NdSF (space group P4/nmm), (101) face, S termination above F; DFT (r2SCAN); outer atoms move out from slab middle (S): -0.03 Å
V3GeN (space group Cmcm), (130) surface, ending in Ge over 3 V; DFT (r2SCAN); outer atoms move out from slab middle (Ge): 0.16 Å
Sr5Si3 (space group I4/mcm), (101) face, half a layer of Sr termination above Sr and Si; DFT (r2SCAN); outer atoms move out from slab middle (Sr): 0.22 Å
Sr2LaTa3O11 (space group Immm), (001) face, Sr termination above 2 O; DFT (r2SCAN); outer atoms move out from slab middle (Sr): -0.69 Å
hcp Mg (space group P6_3/mmc), (10-11) face, Mg termination above Mg; DFT (r2SCAN); outer atoms move out from slab middle (Mg): 0.03 Å
Sr2C3 (space group Fdd2), (100) surface, ending in SrC over C; DFT (r2SCAN); outer atoms move out from slab middle (C): -0.67 Å; outer atoms move out from slab middle (Sr): -0.13 Å
LuCu2 (space group Imma), (101) face, 2 Cu termination above Lu; DFT (r2SCAN); outer atoms move out from slab middle (Cu): -0.08 Å
FeB4 (space group Pnnm), (010) face, half a layer of Fe termination above B; DFT (r2SCAN); outer atoms move out from slab middle (Fe): 0.00 Å
akimotoite (MgSiO3) (space group R-3), (01-12) face, O termination above O and Mg; DFT (r2SCAN); outer atoms move out from slab middle (O): -0.02 Å
Sc7C5 (space group C2/m), (101) face, Sc termination above Sc and Sc; DFT (r2SCAN); outer atoms move out from slab middle (Sc): -0.23 Å
SrGe2O5 (space group P-1), (110) face, 2 O termination above O; DFT (r2SCAN); outer atoms move out from slab middle (O): -0.14 Å
Ca2CuZn2P3 (space group P6_3/mmc), (0001) face, Zn termination above P; DFT (r2SCAN); outer atoms move out from slab middle (Zn): -0.22 Å